When Ti2RhPtPb2 (P-6m2) is calculated with PET-OMat-S (machine-learned potential) (remark: without LO-TO splitting), the highest optical phonon frequency at Γ is 195 cm-1.

We ran PET-OMAD-S (machine-learned potential) on hexagonal strontium palladium antimonide (SrPdSb) (P-6m2, no. 187) (under uniaxial strain of +1% in the [1-100] direction) and found that its atomic volume is 26.2 Å³ per atom.